* monoclinic intermetallic Ni3Sn4 (space group No. 12): r2SCAN density of states N(E) averaged over approximately EF ± 0.2 eV 0.408 states/eV per atom
* LiFeAs (space group P4/nmm), (100) surface, 3.7 Å film: r2SCAN+rVV10 (remark: doubtful) density of states N(E) averaged over approximately EF ± 0.2 eV 0.988 states/eV per atom
* YCo2Ge2 (space group I4/mmm), (100) surface, 3.9 Å film: r2SCAN density of states N(E) averaged over approximately EF ± 0.2 eV 0.894 states/eV per atom
* monoclinic TiHfGe2Si2(1 0 0) surface (space group No. 5), 4.4-Å-thick slab: PBEsol density of states N(E) averaged over approximately EF ± 0.2 eV 0.652 states/eV per atom
* TiIrO4 (space group I-4m2), (100) surface, 7.7 Å film: PBE density of states N(E) averaged over approximately EF ± 0.2 eV 0.349 states/eV per atom
* monoclinic niobium tungsten silicide (NbWSi4) (space group No. 12), (1 0 0) surface plane, 16.0-Å-thick slab: PBEsol density of states N(E) averaged over approximately EF ± 0.2 eV 0.449 states/eV per atom
* TiSSe (space group P3m1), sheet, 5 layers: LDA density of states N(E) averaged over approximately EF ± 0.2 eV 0.260 states/eV per atom
* orthorhombic sodium gold cadmium germanide (NaAu2CdGe2) (space group No. 44), (1 0 0) surface plane, 8.6-Å-thick slab: PBEsol (remark: doubtful) density of states N(E) averaged over approximately EF ± 0.2 eV 0.265 states/eV per atom
* intermetallic HfRu, (110) film, ~9 Å thick, outermost Hf replaced by Al: PBEsol density of states N(E) averaged over approximately EF ± 0.2 eV 0.569 states/eV per atom
* tetragonal intermetallic AgCuIn4(1 0 0) surface (space group No. 97), 10.3-Å-thick slab: PBE+D3(BJ) density of states N(E) averaged over approximately EF ± 0.2 eV 0.493 states/eV per atom
* RuP (space group Pnma), (100) surface, 8.2 Å film: r2SCAN density of states N(E) averaged over approximately EF ± 0.2 eV 0.740 states/eV per atom
* AuPb2Sn2 (space group Aea2), (100) surface, 13.9 Å film: PBEsol density of states N(E) averaged over approximately EF ± 0.2 eV 0.471 states/eV per atom